Computed values

With CHGNet 0.3.0 (machine-learned potential), we obtain for ZnTeO4 [No. 13] a B_0 of 98 GPa.
Calculations on ordered Mg0.5Zn0.5O [No. 156] with DFT-PBE yield an average electron effective mass of 0.25 m0.
With GW (G₀W₀@PBE), we obtain for MgO [Fm-3m] a calculated minimum vertical band gap of 6.897 eV. When it is measured, the band gap is 7.8 eV (magnesia).
Calculations on LiNbO3 (lithium niobate) [No. 62] with HSE06@PBE yield a calculated minimum vertical band gap of 4.150 eV. In the lab, LiNbO3 (R3c) shows a smallest direct gap of 4.0 eV (single crystal, 298 K, direct transition).
Calculations on cubic perovskite PTO with DFT-PBE yield a formation energy per atom of -2.27 eV per atom. In experiments on PbTiO3 (macedonite, P4mm), the formation enthalpy is -1198.7 kJ/mol (298.15 K).
With DFT-PBEsol, we obtain for w-boron nitride (-1.5% isotropic strain within the (0001) plane) an ε_zz (z normal to the (0001) plane) of 0.171 %.
With DFT-PBE, we obtain for ZrV2H4 [I41/a] (+1.2% biaxial strain in the (110) plane) a cell parameter along the c axis of 7.984 angstrom, a calculated density of 5.508 g/cm^3, an avg. NN distance r_NN of 1.844 angstrom, a minimum first-shell distance around H of 1.805 angstrom, a longest H–neighbour distance in the first coordination sphere of 2.146 angstrom and an ε_zz (z normal to the (110) plane) of -1.069 %.
With Stillinger-Weber (force field), we obtain for CdZn3SeTe3 [No. 25] a volume of 28.2 Å^3/atom.